r2SCAN+U gives CoBa<sub>2</sub>O<sub>4</sub> in No. 62 a density of states effective mass for electrons of 16 m_0, a conduction band effective density of states N<sub>c</sub> at 300 K of 1.6e+21 cm^-3, a CB1–CB2 separation within the CBM spin channel of 0.00 eV, a m<sub>h</sub> of 15 m_0, a hole DOS effective mass of 8.6 m_0 and an effective density of states at the valence band edge at 300 K of 6.3e+20 cm^-3.
r2SCAN+rVV10 predicts that PtRb<sub>2</sub>TeSe in No. 44 has a m<sub>e</sub>* of 0.56 m_0.